Relaxed structures from a DFT study of rock-salt MgO with 2 Be for Mg in 16 formula units; one quasi-random cell, (111) film at +2% biaxial strain

They can include metastable forms, forms that only their symmetry keeps from distorting, and reference structures, such as a clean host or a free molecule. Many lattices were held, and may come from another functional. Learned potentials proposed many of the starting structures, and made any amorphous part.

A crystal, started in the rock salt structure (2 Be, 14 Mg and 16 O atoms), loosely relaxed in PBEsol while clamped as a (111) film:
32
Lattice="4.1896 4.0673 4.1985 4.2469 4.228 -4.304 -4.2569 4.3511 -4.2751" pbc="T T T"
Mg -0.139 6.503 -6.451
O 2.057 6.56 -6.403
Be 2.432 8.091 -6.043
O 2.041 8.434 -4.5
O 4.141 10.595 -4.376
O -2.157 4.449 -4.316
Mg 2.032 6.321 -4.26
O 4.08 6.336 -4.31
Mg 4.251 8.405 -4.285
Mg 4.217 4.287 -4.244
O -0.258 6.342 -4.234
Be -1.837 5.928 -3.803
O 4.06 4.199 -2.167
Mg 4.182 6.255 -2.244
O 1.979 6.373 -2.202
O 4.146 8.436 -2.233
Mg 2.022 8.499 -2.215
Mg 0.046 2.101 -2.09
O -0.23 4.205 -2.104
Mg 2.036 4.185 -2.121
Mg -0.078 6.392 -2.116
Mg 6.27 6.219 -0.164
Mg 4.071 4.165 -0.1
O 4.144 6.278 -0.115
Mg 2.019 6.377 -0.052
Mg 4.147 8.312 -0.131
O 6.204 8.345 -0.146
O 2.012 4.346 -0.04
O 6.244 6.187 1.876
O 2.074 2.062 1.965
O 4.153 4.133 2.048
Mg 2.035 4.158 2.016

A crystal, started in the rock salt structure (2 Be, 14 Mg and 16 O atoms), relaxed in PBEsol while clamped as a (111) film:
32
Lattice="4.1992 4.13 4.13 4.2501 4.2489 -4.3268 -4.2601 4.3302 -4.2522" pbc="T T T"
O 2.115 6.554 -6.394
O 0.196 8.471 -6.405
Be 1.775 8.104 -6.052
O 2.102 8.428 -4.503
Mg 2.18 10.571 -4.478
Mg -4.126 4.351 -4.255
O -2.008 4.393 -4.286
Mg 2.22 6.308 -4.286
O 4.247 6.331 -4.341
O -0.114 6.307 -4.235
Be -1.68 5.872 -3.788
O 2.182 10.547 -2.442
Mg 4.349 6.321 -2.284
O -2.032 6.373 -2.305
O 4.312 8.428 -2.294
Mg 2.175 8.498 -2.252
Mg 4.183 10.479 -2.312
O 0.198 4.216 -2.165
O 2.202 6.372 -2.229
O 0.054 8.491 -2.231
Mg 0.186 2.159 -2.087
Mg 2.227 4.162 -2.134
Mg 0.111 6.301 -2.138
O 4.308 6.293 -0.157
O 6.433 8.379 -0.218
Mg 0.14 4.159 -0.105
O 2.202 4.352 -0.058
O 0.049 6.349 -0.104
Mg 2.183 6.386 -0.079
Mg 4.339 8.332 -0.116
Mg 4.206 4.17 -0.027
Mg 2.184 4.148 1.982
